Computed values

1. CaFCl (P6_3/mmc), +2% equibiaxial strain in (11-20): DFT-PBE lowest zone-center optical phonon frequency (negative if imaginary) -34.03 cm^-1, average high-frequency dielectric constant 2.886, long-wavelength refractive index n∞ averaged over polarisation directions 1.699 [experiment: unstrained CaFCl (phase not stated): refractive index = 1.635 (at 589 nm, least principal value)]